Calculated properties

Mn-substituted polar orthorhombic ZrO2 with Mn on 3.12% of cation sites and 1.56% of the O sites vacant to compensate it, cell and ions relaxed to zero stress, single Zr31MnO63 SQS cell by r²SCAN+rVV10 → mean Bader charge on Mn atoms 1.51 e, mean Bader charge on Zr atoms 2.69 e, mean Bader charge on O atoms -1.35 e
the reaction BH2F* → BHF* + H* on Mo(321) by harmonic transition-state theory on optB88-vdW//rev-vdW-DF2 (remark: the same calculation in rev-vdW-DF2 missed its lab check on barriers) → decadic logarithm of the forward rate coefficient in s⁻¹ at 200 °C 12.2, decadic logarithm of the forward rate coefficient in s⁻¹ at 300 °C 12.4, decadic logarithm of the forward rate coefficient in s⁻¹ at 400 °C 12.5, base-10 logarithm of the per-site reverse rate constant in s⁻¹ at 300 °C and unit coverages 7.4, log₁₀ of the surface reaction probability per collision from the gas phase at 300 °C 0.0
layered hexagonal (held flat) ZnO with Sr on 33.3% of the cation sites, stress-free, one quasi-random Zn32Sr16O48 cell by HSE06 on r²SCAN+rVV10 geometries (remark: this method missed its lab check) → theoretical electronic band gap (counting any defect levels) 3.00 eV
surface reaction SiI3CH2CHCH2(a) → CH2CHCH2(a) + SiI3(a) over Si-terminated PtSi(011) (axes b < a < c) by optB88-vdW//rev-vdW-DF2 (remark: not checked against measurements; a pose with a barely broken bond is lower) → Δ_rE for separately adsorbed species -0.49 eV
reaction Ir(acac)(CO)2* → Ir(acac)(CO)* + CO* on Ir(211), acac: acetylacetonate by RPBE//rev-vdW-DF2 (remark: this method puts whole depositions too far uphill) → Δ_rE for separately adsorbed species -0.76 eV
amorphous SiO2 with 4.1 OH groups/nm², Cl atom (in C3H7Cl2Si; bonded to Si; one of 2 alike) of the adsorbed product of the step O-H* + Si(nPr)Cl3 → O-Si(nPr)Cl2* + HCl, areal coverage of 0.69 per square nanometer by r²SCAN ΔSCF on r²SCAN+rVV10 geometries (remark: not checked against measurements; one small patch, and a learned potential made the glass; the surface is metastable, as it has a lower form; the product may have lower forms) → core-level Cl 2p3/2 binding-energy shift (relative to Cl bonded to Si in gaseous Si(nPr)Cl3) -0.37 eV, initial-state part of the Cl 2p3/2 shift (relative to Cl bonded to Si in gaseous Si(nPr)Cl3) 0.17 eV, final-state (screening) part of the Cl 2p3/2 shift (relative to Cl bonded to Si in gaseous Si(nPr)Cl3) -0.54 eV
the aqueous cleavage of the Ge-N bond of Ge(OH)3-NHGe(OH)3 (a cluster model of the oxidised surface of a nitride of Ge) by acid hydrolysis with H3O⁺, 3 further explicit waters, etchant at 1 mol/L, associative path by ωB97M-V/C-PCM//B3LYP-D4 (remark: this method missed its lab check; the change with temperature is unreliable; a lower path may exist) → log10 of the Eyring rate constant per bond (s⁻¹) at 80 °C and 1 M etchant 4.8, log10 of the Eyring rate constant per bond (s⁻¹) at 160 °C and 1 M etchant 4.0
gas-phase ligand exchange between SnCl2 and Si2H6 to form SnHCl and SiH3SiH2Cl by CCSD(T)//ωB97X-D3(BJ) (remark: not checked against measurements) → reaction enthalpy ΔH_r (298 K) 65.0 kJ/mol
monoclinic hafnium(IV) oxide, Hf-site Mo, charge -3, spin 1/2, about C1 symmetry, nucleus: Mo with 5 O at 2.04 to 2.27 Å and 1 Hf at 2.74 Å, part of the defect and with the most spin by PBEsol on HSE06 geometries (remark: transition-metal guests' couplings missed their lab check; this charge is never the stable one; the orbital term is left out, and may be large) → isotropic ⁹⁵Mo hyperfine coupling a 61.5 MHz, axial ⁹⁵Mo hyperfine coupling b (A∥ = a + 2b) 24.7 MHz
an adatom of Ru on free-standing monolayer 2H-WS2 by r²SCAN+rVV10 (remark: such values missed their lab check) → charge-state transition level (+/0) referenced to the VBM 0.52 eV, donor ionization energy (+/0) 1.46 eV, defect level ε(+1/0) with respect to the vacuum level -5.43 eV, acceptor ionization energy (0/-) 1.77 eV, charge-state transition level (0/-) under the CBM 0.20 eV, defect level ε(0/-1) with respect to the vacuum level -4.18 eV
dissociation of HfF4 into HfF3 and F in the gas phase by PBE0-D3(BJ)//ωB97X-D3(BJ) (remark: not checked against measurements) → D_0 6.76 eV
a-InGaO (In:Ga = 3:1), O atom (bonded to 3 In at 2.08 to 2.21 Å), sample 2, generated by quenching, no defect introduced by HSE06 on r²SCAN geometries (remark: such values missed their lab check; a learned potential made the glass) → ¹⁷O quadrupole coupling constant (C_Q) 5.39 MHz
ZB indium monophosphide, Si-P pair (Si_In–P_In), charge +1, Cs symmetry, local vibrational mode: the 3rd highest of 10 found about its light atoms by DFT (r2SCAN) (remark: the defect has a further local mode, which wasn't calculated; further local modes may be missing) → fraction of the mode's kinetic energy localized on the defect's Si atom 0.56, kinetic energy distribution (KED) fraction for one phosphorus atom 2.34 Å from the defect's silicon 0.19, kinetic energy distribution (KED) fraction for one phosphorus atom 2.33 Å from the defect's silicon 0.18, kinetic energy distribution (KED) fraction for one phosphorus atom 2.21 Å from the defect's silicon 0.02, angle between ⟨110⟩ and the displacement of the defect Si atom 1 °
copper (Cu) in Fm-3m by DFT (r2SCAN) (remark: not checked against measurements) → area-normalised bulk conductance in the ballistic limit ([10-1] direction, 300 K) 1.17 ×10¹⁵ S/m²
α-aluminum(III) oxide in R-3c, interstitial Si, in the most stable geometry along its diffusion pathway by DFT (r2SCAN) (remark: depends on the cell's size; a rival form or path lies close; not checked against measurements) → lowest principal value of the force dipole tensor at defect charge q = +4, Fermi level at the top of the valence band (positive when it dilates the crystal) 6.7 eV, intermediate principal double-force moment of the defect (elastic dipole, positive = expansive), charge +4, Fermi level at the top of the valence band 6.7 eV, maximum principal elastic dipole, charge +4, E_F − E_VBM = 0 (positive for expansion) 59.1 eV
the gas-phase ligand exchange Nb(CH3)3Cl2 + Si2H6 → NbH(CH3)2Cl2 + CH3SiH2SiH3 by PW6B95-D3(BJ)//ωB97X-D3(BJ) (remark: not checked against measurements) → reaction enthalpy ΔH_r (298 K) -6.3 kJ/mol
sublimation 1/2 Ga2(tBu)4(C2H6NO)2(s) → GaC10H24NO(g) (C2H6NO has SMILES CN(C)[O-]), molecular crystal, SG P-1, 2 f.u./primitive cell by rev-vdW-DF2 (remark: this method missed its lab check on differences between like compounds; this functional's sublimation energies depend on the pseudopotentials) → magnitude of the static lattice energy (vibrations neglected) 139.4 kJ/mol, sublimation enthalpy at 298 K, estimated as the static lattice energy magnitude minus 2RT 134.5 kJ/mol
an intermediate of the gas-phase ligand exchange Al(CH3)2Cl + AlH3 → AlH(CH3)2 + AlH2Cl, singlet, with both the old and the new bonds by PW6B95-D3(BJ)//ωB97X-D3(BJ) (remark: not checked against measurements) → enthalpy at 298 K with respect to the infinitely separated reactants -137.5 kJ/mol
interstitial C at the Σ3 (112)[1-10] symmetric tilt grain boundary in CsCl-type NiAl, solute concentration per unit boundary area: 1.24 nm⁻² by PBEsol + Landauer transport (remark: the same calculation in r2SCAN missed its lab check on pure metals' clean boundaries) → Δγ_GB (specific resistance change from the clean GB) 0.087 fΩ m², resistance-area product 0.368 fΩ m², average reflection probability R 27.9 %, specific Landauer conductance (per unit area) 0.7583 ×10¹⁵ S/m²
am-InGaZnO4, O atom (bonded to 1 In, 1 Ga and 1 Zn; 3.72 Å from the defect) at interstitial H (charge -1; as a hydroxyl; nearest metals Ga at 2.4 Å, In at 2.6 Å, Ga at 2.7 Å, Zn at 2.8 Å and In at 3.3 Å) by DFT (r2SCAN) (remark: such values missed their lab check; a learned potential made the glass; it may ionize in a larger cell; metals trap two of the electrons, and in HSE06 such forms are almost never as stable as charge +1) → ¹⁷O quadrupole coupling constant (C_Q) 5.08 MHz, asymmetry parameter η of the electric field gradient tensor 0.45
removal of one neutral fluorine atom from gaseous TiH2F⁻ to leave TiH2⁻ by ωB97M-V//ωB97X-D3(BJ) (remark: not checked against measurements; a ground state's spin is unsure) → D(0 K) 6.88 eV
borophosphosilicate glass with three B and two P to 14 Si (modelled as Si28B6P4O75), reaction Si-O + H2O → Si-OH + H-O of one molecule with one Si-O bond, at one 1.64 Å bond picked as typical, with the attacked Si bonded to 4 O, and the leaving O to 2 Si at an angle of 128° to the bond by r²SCAN on r²SCAN+rVV10 geometries (remark: the same calculation in r2SCAN+rVV10 missed its lab check on reaction energies; the glass is a bond-switching model) → energy of reaction from the separated gas molecule and glass, negative when energetically favored 0.24 eV
Zr2CuSi4 in Cmcm, r2SCAN-optimized geometry with lattice parameters c < a < b by LAK → ballistic conductance per unit area across the (111) plane 0.339 ×10¹⁵ S/m²
nitrogen-on-oxygen substitutional defect in amorphous indium-gallium-zinc oxide (In:Ga:Zn molar ratio of 2:1:1), former O site (4 × In, originally 2.10, 2.17, 2.19, 2.38 Å), E_F at CB edge, vs. 1/2 N2 and 1/2 O2 by DFT (r2SCAN) (remark: a learned potential made the glass; not checked against measurements, and a related check on crystals missed; one site in one model; includes a lasting rearrangement of the glass) → formation energy in charge state +1 5.51 eV
β-Si3N4(0001) with NH2 and NH coverages of 6.0 and 6.0 nm⁻², band of the Si-N stretch of NH2 bonded to Si (mixed with the motion of the slab's own bonds; 3 modes per cell) at the reacting site after the step N-H* + MoF6 → N-MoF5* + HF, 1.5 nm² supercell by rev-vdW-DF2 (remark: the product may have lower forms) → average length of the stretching bonds 1.727 Å
Si3Ge in the P-4m2 structure with 2.08% substitution of Si by Sb (7.5×10²⁰ cm⁻³), ordered alloy, periodic array of neutral dopants, site beside 2 Si and 2 Ge, at the undoped r2SCAN lattice, site symmetry mm2, no spin-orbit coupling by DFT (r2SCAN) (remark: not checked against measurements; another form is close in energy, and other methods may prefer it) → impurity potential seen by electrons 0.21 eV from E_C at a crystal momentum transfer of 0.57 Å⁻¹ (rms matrix element × V_cell) 7 eV Å³
4H-SiC in P63mc, F on C's site next to interstitial F, in its lowest form at each charge by DD-r²SCAN (remark: not checked against measurements) → charge-state transition level (2+/+) referenced to the VBM 2.39 eV, pressure coefficient of the (+2/+1) charge transition level with respect to the valence band edge 5 meV/GPa, pressure coefficient of E_C − ε(+2/+1) -2 meV/GPa
hydroxyl-bearing (111) face of In2O3 (bixbyite structure) with 3.4 OH per nm² in bridging sites, band of the rock of CH3 bonded to Si (mixed with the antisymmetric Si-C stretch of CH3 bonded to Si; the 2nd highest in wavenumber of 3 such; 2 modes per cell) at the reacting site after the step O-H* + SiMe3(NMe2) → O-SiMe3* + HNMe2, 1.8 nm² supercell by DFT (PBEsol) (remark: not checked against measurements; the product may have lower forms; rough, from few k-points) → absolute IR intensity A per cell (E ∥ surface, both directions summed) 57 km/mol
dissociation of adsorbed PF3 into adsorbed PF2 and an adsorbed F atom on Si-terminated MnP-type RhSi(011) (axes b < a < c) by harmonic transition-state theory on RPBE//rev-vdW-DF2 → decadic logarithm of the forward rate coefficient in s⁻¹ at 200 °C 5.9, decadic logarithm of the forward rate coefficient in s⁻¹ at 300 °C 7.0, decadic logarithm of the forward rate coefficient in s⁻¹ at 400 °C 7.8, base-10 logarithm of the per-site reverse rate constant in s⁻¹ at 300 °C and unit coverages -0.3, log₁₀ of the surface reaction probability per collision from the gas phase at 300 °C -5.0
[Ru(CH4N2O)(H2O)5]3+ (solvent: water), octahedral, doublet, ligand bound by 1 carbonyl O; ligand, in any protonation state: urea by ωB97M-V/SMD//B3LYP-D4 with 12 explicit outer waters → Σq_IAO(outer H2O) 0.81 e
near-interface indium dangling bond (backed by two phosphorus atoms and one oxygen atom) in a stack of HfO2 on indium-terminated InP(001), 0.9 Å into the InP from interface 2, the lower cation-terminated (001) face of InP against HfO2, total charge +1, reaction: In-H + H in a bond of the channel → bare In + H2 by HSE06 + transition-state theory with a kT/h prefactor (remark: one path at one site in one model; the bonds that change differ from those named; the reactants have a lower arrangement; not checked against measurements) → common logarithm of the forward rate coefficient in s⁻¹, with zero-point correction, at 125 °C 8.3, common logarithm of the forward rate coefficient in s⁻¹, with zero-point correction, at 400 °C 10.4
aqueous conversion of [Ca(C6H4O2)(H2O)6] (capped octahedral, singlet, ligand bound by 1 phenolic O) to [Ca(C6H4O2)(H2O)5] (capped trigonal prismatic, singlet, ligand bound by 2 phenolic O), balanced by liquid water; ligand, in any protonation state: catecholate by PBE0-D3(BJ)/SMD//B3LYP-D4 with no outer waters (remark: not checked against measurements) → standard ΔG at 25 °C 6.5 kJ/mol